Simulation summary

Calculations on a surface O atom (bonded to Si; accepting an H bond from N, accepting 2 H bonds from O; 0.3 Å below the adsorbate-free surface's top heavy atom) beside reacted N,N'-dimethylacetamidine (turned into C4H11N2 (with H from the slab, with no bond to the surface)) on α-cristobalite SiO2(101) with 4.9 single silanols per nm² (coverage 0.61 per nm²) with r²SCAN on r²SCAN+rVV10 geometries (remark: other products may be lower) yield a Bader charge of O (ground state) of -1.54 e and a Bader charge of O (with the core hole, counting its charge) of -0.86 e.
With r²SCAN on r²SCAN+rVV10 geometries, we obtain for an O atom (bonded to F and 2 Al of the surface) of reacted atomic O (turned into FO (with F from the slab, on Al)) on fluorinated (0001) surface of α-Al2O3 with a bridging F density of 15.3 nm⁻² (surface coverage 0.73 nm⁻²) (remark: other products may be lower) a Bader charge of O (ground state) of -0.70 e.
Calculations on platinum substituting for gallium in InGaZnO4 (P2/m) (Ga and Zn ordered in rows, charge +1, atom: O with 1 Pt at 1.97 Å, 2 Zn at 2.03 to 2.06 Å and 1 Ga at 2.19 Å, 2.0 Å from the defect) with r2SCAN yield a Bader charge of O (ground state) of -1.00 e.
With r2SCAN, we obtain for the complex formed by an oxygen self-interstitial and titanium substituting for hafnium in baddeleyite-type HfO2 (charge state +2) a Bader charge of O (one atom 2.9 Å from the defect's centre) of -1.27 e, a Bader charge of O (mean over 2 atoms 3.1 Å from the defect's centre) of -1.27 e, a Bader charge of Hf (one atom 3.1 Å from the defect's centre) of 2.65 e, a Bader charge of Hf (one atom 3.3 Å from the defect's centre) of 2.65 e, a Bader charge of O (one atom 3.4 Å from the defect's centre) of -1.35 e and a Bader charge of Hf (one atom 3.5 Å from the defect's centre) of 2.65 e.
With r²SCAN on r²SCAN+rVV10 geometries, we obtain for a surface O atom (bonded to 3 Mg, and to Mo of the adsorbate; level with the adsorbate-free surface's top heavy atom) beside the adsorbed product of the step O-H* + MoO2Cl2 → O-MoO2Cl* + HCl on MgO(111) after surface hydroxylation, with 13.1 OH/nm² in bridging positions (surface coverage 1.09 nm⁻²) (remark: the product may have lower forms) a Bader charge of O (ground state) of -1.27 e and a Bader charge of O (with the core hole, counting its charge) of -0.79 e.
With r2SCAN, we obtain for the complex formed by an oxygen self-interstitial and an oxygen self-interstitial in monoclinic Ga2O3 (O site (3 × Ga, 1.84–1.94 Å), q = 0) a Bader charge of O (mean over 2 atoms 1.4 Å from the defect's centre) of -0.66 e, a Bader charge of Ga (one atom 2.0 Å from the defect's centre) of 1.95 e, a Bader charge of O (one atom 2.1 Å from the defect's centre, the lower in value of 2 sorts there) of -1.27 e, a Bader charge of O (mean over 2 atoms 2.1 Å from the defect's centre, the higher in value of 2 sorts there) of -0.76 e, a Bader charge of Ga (mean over 2 atoms 2.4 Å from the defect's centre) of 1.94 e and a Bader charge of O (mean over 2 atoms 3.1 Å from the defect's centre) of -1.31 e.
With r2SCAN, we obtain for oxygen in an interstitial position in Mo (Im-3m) (108-atom host supercell) a Bader charge of O of -1.28 e, a shortest O-Mo distance of 1.94 Å, a coordination number of O of 6, a relaxation volume of 8.8 Å³, a lowest principal value of the elastic dipole tensor of 8.1 eV and a middle principal value of the elastic dipole tensor of 8.1 eV.
Calculations on one oxygen atom captured by a single vacancy in V (Im-3m) (oxygen with 5 V in its first coordination shell) with r2SCAN (remark: run without spin, though r2SCAN would give the crystal moments) yield a Bader charge of O of -1.32 e and a Bader volume of O of 9.3 Å³.
Calculations on the complex formed by an oxygen self-interstitial and an oxygen self-interstitial in bixbyite In2O3 (charge 0, atom: O with 1 O at 1.49 Å and 3 In at 2.13 to 2.22 Å, bonded to the defect's own O) with r2SCAN yield a Bader charge of O (ground state) of -0.74 e and a change in the Bader charge of O (from the perfect crystal) of 0.55 e.
Calculations on the complex formed by a vacant zinc site and gallium substituting for zinc in B4 ZnO (charge -1, atom: O with 3 Zn at 1.88 to 1.89 Å, 2.1 Å from the defect) with r2SCAN yield a Bader charge of O (ground state) of -1.24 e and a change in the Bader charge of O (from the perfect crystal) of 0.03 e.
With r2SCAN, we obtain for an added O atom (bonded to 4 Ti at 1.89 to 1.90 Å; 3.2 Å into the electrode from the electrode's outer plane) at interstitial O (3.2 Å into the electrode from the electrode's outer plane) in a stack of TiN(001)/a-HfO2/TiN(001) stack (remark: one small model of the interface; the stack has a lower, rebuilt form) a Bader charge of O (ground state) of -1.15 e.
Calculations on an O atom (bonded to C and Si, and to Al of the surface; O-C 1.44 Å, O-Si 1.95 Å, O-surface Al 1.85 Å; one of 2 alike) of intact adsorbed Si(OEt)4 on clean NiAl(110) surface (surface coverage 1.08 nm⁻²) with r²SCAN on r²SCAN+rVV10 geometries (remark: partly dissociated, with a bond stretched by over 18%) yield a Bader charge of O (ground state) of -1.43 e, a Bader charge of O (with the core hole, counting its charge) of -0.86 e, an adsorbate's gain of Bader electrons with the core hole (which overstates the charge transfer) of 0.52 and a range of the initial-state O 1s shifts over the like atoms (highest less lowest) of 0.20 eV.
With r2SCAN, we obtain for N on O's site next to a vacancy of O in cubic Y2O3 (Ia-3) (charge +1) a Bader charge of O (one atom 5.2 Å from the defect's centre) of -1.45 e and a Bader charge of O (one atom 5.9 Å from the defect's centre) of -1.45 e.
Calculations on the complex formed by a vacant oxygen site and germanium substituting for zirconium in baddeleyite (ZrO2) (charge 0, on the O site with 3 Zr at 2.05 to 2.16 Å, atom: O with 1 Ge at 1.97 Å and 2 Zr at 2.03 to 2.06 Å, 2.0 Å from the defect) with r2SCAN yield a Bader charge of O (ground state) of -1.31 e and a change in the Bader charge of O (from the perfect crystal) of -0.01 e.
Calculations on a surface O atom (bonded to 3 Ge; 3.1 Å below the surface's top heavy atom; one of 6 alike) of fluorinated (110) surface of rutile GeO2 with 5.6 terminal and 5.6 bridging F atoms per nm² with r²SCAN on r²SCAN+rVV10 geometries yield a Bader charge of O (ground state) of -1.29 e and a Bader charge of O (with the core hole, counting its charge) of -0.79 e.
Calculations on the complex formed by hydrogen in an interstitial position and zinc substituting for tin in rutile SnO2 (charge state -1) with r2SCAN yield a Bader charge of O (one atom 4.0 Å from the defect's centre) of -1.30 e and a Bader charge of Sn (one atom 4.5 Å from the defect's centre) of 2.58 e.